First-principles data

Crystal  Space group  Theory  E_coh (DMC) [eV/atom]
LiBaBO3  P21/c  diffusion Monte Carlo on cohesion (with LDA's fixed nodes)  5.82
SiNF  Pmn2_1  diffusion Monte Carlo on cohesion (with LDA's fixed nodes)  5.65
SrAlSiH  P3m1  diffusion Monte Carlo on cohesion (with LDA's fixed nodes)  3.49
Ba2SrTeO6  R-3  diffusion Monte Carlo on cohesion (with LDA's fixed nodes)  4.91